DFT results

Q: What does r²SCAN+rVV10 give for Sr$_{4}$Th$_{3}$Sn$_{2}$As$_{8}$ in R$\bar{3}$m?
A: The magnetic moment is 0.00 Bohr magnetons per atom.

Task: estimate the r²SCAN result for Mg$_{11}$BeSnSi$_{11}$As$_{24}$(11$\bar{1}$) in P1 (remark: may be polar).
Answer: surface energy γ 0.82 J/m²

Q: What does HSE06 give for Cs$_{2}$SrSnO$_{4}$ in I$\bar{4}$?
A: The volume per atom is 23.9 Å^3/atom.

Q: What does r²SCAN give for Li$_{3}$LaAs$_{2}$ in P$\bar{3}$m1?
A: The volume per atom is 19.3 Å^3/atom.

Q: What does r²SCAN give for SrCaU2O8 in P21/m?
A: The crystal density is 7.65 g/cm^3, the energy relative to competing phases is 6 meV per atom and the atomisation energy per atom is 6.59 eV per atom.

Task: estimate the band alignment (HSE06, as a correction to r²SCAN+rVV10) result for GaVI$_{3}$(010) in Cmcm (against: Si).
Answer: electron barrier height Φ$_{e}$ from Si at the most stable surface calculated with HSE06 1.79 eV, HSE06 hole barrier Φ$_{h}$ from Si at the lowest-energy surface -0.10 eV and HSE06 carrier barrier min(ΔE$_{c}$, ΔE$_{v}$) from Si -0.10 eV

Q: What does r²SCANh give for SnSb32O47 in P1?
A: The heat of formation is -1.31 eV per atom.

Q: What does r²SCAN give for Ba$_{2}$Pd$_{3}$PtTl$_{2}$In$_{2}$(113) in P$\bar{4}$m2?
A: The surface energy γ is 0.72 J/m².

Q: What does r²SCAN give for B33 ZrNi (elements: metals)?
A: The formation energy E$_{f}$ of the most favorable swap defect between two different elements is 3.01 eV.

Task: estimate the a hydrogen-like model (on r²SCAN's band mass) result for interstitial Ag (Ag$_{i}$) in chalcopyrite ZnSiN$_{2}$ (remark: a hydrogen-like estimate).
Answer: donor ionisation energy (E$_{C}$ − E$_{D}$) 0.06 eV

Task: estimate the HSE06+D3 result for Cd$_{3}$(SO$_{4}$)F$_{4}$ in P$\bar{3}$.
Answer: volume per atom 13.0 Å^3/atom

Q: What does r²SCAN give for Ni$_{4}$TlPb$_{4}$Bi$_{8}$ in Pm?
A: The meta-GGA (r2SCAN) adsorption energy for *H is 0.49 eV.

Q: What does r²SCAN give for a neutral S monovacancy (V$_{S}$) in NaSr$_{4}$SiS$_{4}$ in C2?
A: The vacancy-induced change in total magnetic moment is 0.00 Bohr magnetons.

Q: What does PBEsol give for Hf$_{3}$Re$_{3}$N(311) in Fd$\bar{3}$m?
A: The surface energy γ is 3.01 J/m².

Q: What does r²SCAN give for K$_{3}$Zn$_{2}$(OH)$_{2}$F$_{5}$(001) in C2?
A: The valence band maximum below the vacuum level is 4.85 eV.

Task: estimate the r²SCAN+U+rVV10 result for NiCr$_{2}$O$_{7}$ in R$\bar{3}$.
Answer: volume per atom 15.0 Å^3/atom